Simulation summary

| crystal | space group | system | functional | remark | result |
|---|---|---|---|---|---|
| Sr2CdO3 | P-3m1 | (10-10) surface, 9.2 Å film | DFT (PBEsol) | - | electron affinity 2.6 eV |
| tetragonal Y₃Pd₁₂Ag | P4/mmm | neutral Ag on the Y site (Ag_Y) (site 2 of 2), 32-atom cell | r2SCAN+rVV10 | - | density of states within about 0.4 eV of the Fermi level 0.681 states/eV per atom |
| orthorhombic GeAl₂O₄ | Ama2 | neutral O monovacancy (V_O) (site 3 of 3), 42-atom cell, from the pure elements | SOGGA | doubtful: it includes the strain energy of another functional's geometry | formation energy 5.9 eV |
| monoclinic InAlAsSb | Pm | P substitutional on Sb (P_Sb) (next to 1 Al and 3 In), 1 in 6 | DFT (PBEsol) | - | substitution energy -0.6 eV |